Calculated properties

regular Si-Si bond with added H and NH2 near the interface of nitrided SiO2 on Si(001), 1.2 Å into the Si from interface 1; r2SCAN (remark: one site in one model; shallow levels aren't counted; a lower structure may be missing); charge state of lowest formation energy over the whole Si band gap: 0.00 e
Si₄O₅N₂/Si(001) interface with a nearby oxygen vacancy, 0.6 Å into the Si from interface 2; TASK (remark: one site in one model; shallow levels aren't counted; a nearby site is lower; a lower state of another sort isn't counted); charge state of lowest formation energy over the whole Si band gap: 0.00 e
O-substituted two-Si-backed N dangling bond in the interface region of Si₂N₂O on Si(001), 0.4 Å into the amorphous Si2N2O from interface 1; r2SCAN (remark: one site in one model; shallow levels aren't counted); charge state of lowest formation energy over the whole Si band gap: 0.00 e
O vacancy near the interfaces of Hf₀.₅Zr₀.₅O₂ over SiO₂ on Si(001), 2.7 Å into the amorphous SiO2 from interface 2, the first interface of SiO2 with Hf0.5Zr0.5O2, at a site bonded to 2 Si; r2SCAN (remark: one site in one model; shallow levels aren't counted); charge state of lowest formation energy over the whole Si band gap: 0.00 e